Computed values

crystal; symmetry; method; elastic-constant Debye temperature TD [K]
WAlO4; Cmmm; DFT (PBEsol); 667.4